Computed values

Task: estimate the G0W0@PBE result for SnZnCu2S4 in I-4, no. 82 (r2SCAN-optimized structure).
Answer: theoretical smallest direct gap 1.00 eV

Q: What does HSE06 give for Fe2K3H9 in P63/mmc, no. 194?
A: The theoretical smallest direct gap is 2.96 eV.

Task: estimate the G0W0@HSE06 result for V4Ba2Te3O18 in C2/c, no. 15 (r2SCAN-optimized structure).
Answer: theoretical smallest direct gap 5.08 eV

Q: What does HSE06 give for Ru2Ba3O9 in R-3c, no. 167?
A: The theoretical smallest direct gap is 1.11 eV.

Q: What does HSE06 give for PaOBr in P2/m, no. 10?
A: The theoretical smallest direct gap is 1.06 eV.

Task: estimate the GW (G0W0@r2SCAN) result for CrZnF6 in R-3, no. 148.
Answer: theoretical smallest direct gap 2.97 eV and theoretical energy gap including spin-orbit interaction 2.88 eV

Task: estimate the GW (G0W0@HSE06) result for TaAgS3 in Cmcm, no. 63.
Answer: theoretical smallest direct gap 0.93 eV

Task: estimate the GW (G0W0@HSE06) result for Ag6BaSe4 in I4/mmm, no. 139.
Answer: theoretical smallest direct gap 0.39 eV